With DFT (PBEsol), we obtain for monoclinic LiGaSTe [Cc] a V/N of 24 Å3/atom. Calculations on orthorhombic ordered Sc3Hf0.5Zr0.5 [Pmm2] with DFT-LDA yield a V/N of 22 Å3/atom. With r2SCAN meta-GGA, we obtain for monoclinic CdSbTe2Cl [C2/m] a V/N of 32 Å3/atom. With SevenNet-l3i5 (machine-learned potential), we obtain for monoclinic SnTiO3 [P21/m] a V/N of 15 Å3/atom.